{"compound": "cubic Co4NbW", "space_group": "F-43m", "method": "PET-OMat-S (machine-learned potential)", "G_Hill [GPa]": 116.5, "Hill Young's modulus EH [GPa]": 298.5, "c11 [GPa]": 362.0, "c12 [GPa]": 159.2, "c44 [GPa]": 127.9, "ν (Hill average)": 0.281}
{"compound": "orthorhombic CoMnNiPt", "space_group": "Pmmm", "method": "PET-OMat-S (machine-learned potential)", "heat of formation [eV per atom]": -0.17}
{"compound": "monoclinic Ge2HfO8Zr", "space_group": "C2/m", "system": "ε_[010] = +1%, uniaxial", "method": "PBE", "CBM effective mass [mₑ]": 0.34}
{"compound": "HfS4V", "system": "sheet", "method": "PBE", "magnetic moment per atom [μ_B/atom]": 0.17}
{"compound": "tetragonal Ba2NbO6Ti", "space_group": "P4/mmm", "system": "+2% biaxial strain parallel to (001)", "method": "r2SCAN", "density of states within about 0.2 eV of the Fermi energy [states/eV per atom]": 0.230}
{"compound": "monoclinic Al2As8Ga5In", "space_group": "Cm", "method": "PBE+D4", "calculated smallest valence-to-conduction band gap at the same k-point [eV]": 0.157}
{"compound": "rhombohedral BiIn2SbTe6", "space_group": "R3m", "system": "+1% biaxial strain parallel to (001)", "method": "PBE+D3(BJ)", "a [Å]": 4.354, "unit cell dimension c [Å]": 57.79, "calculated density [g/cm³]": 6.963, "mean nearest-neighbor separation [Å]": 3.005, "shortest In–X distance (X in the first shell) [Å]": 2.920, "distance from indium to the furthest atom in its first coordination sphere [Å]": 3.129}
{"compound": "trigonal Mg2O3Zn", "space_group": "P3m1", "system": "-1.6% biaxial strain parallel to (0001)", "method": "HSE06@PBE", "calculated smallest valence-to-conduction band gap at the same k-point [eV]": 3.841}
{"compound": "monoclinic Ir3Mn4RhSi4", "space_group": "Pm", "method": "PBE", "heat of formation [eV per atom]": -0.55}
{"compound": "MoSTe", "system": "sheet, +1% in-plane biaxial strain", "method": "HSE06@PBE", "calculated smallest valence-to-conduction band gap at the same k-point [eV]": 1.866}
{"compound": "rhombohedral Cd2SSe3Sn2", "space_group": "R3m", "system": "+1% biaxial strain parallel to (10-10)", "method": "LDA", "volume [Å³/atom]": 23.3}
{"compound": "tetragonal BaCaO6Ti2", "space_group": "P4/mmm", "system": "shear strain of +4.5% between the [110] and [001] directions", "method": "CHGNet 0.3.0 (machine-learned potential)", "energy relative to the unstrained structure [meV per atom]": 5.200, "shear stress [GPa]": 3.107}
{"compound": "GaAlAs2", "space_group": "P3m1", "system": "at 1 GPa", "method": "PBE", "volume [Å³/atom]": 23.3}
{"compound": "rhombohedral ClKSe3", "space_group": "R3m", "method": "PBE+D3(BJ)", "volume [Å³/atom]": 30.6}
{"compound": "monoclinic InPd2Sr2", "space_group": "C2/c", "system": "ε_[001] = +0.8%, uniaxial", "method": "PBEsol", "density of states within about 0.2 eV of the Fermi energy [states/eV per atom]": 0.425, "energy relative to the unstrained structure [meV per atom]": 0.290, "uniaxial normal stress (compression negative) [GPa]": 0.468}
{"compound": "trigonal Cl6Cs2WZr", "space_group": "P-3m1", "method": "PBE", "hole eff. mass (directional harmonic avg.) [mₑ]": 1.057}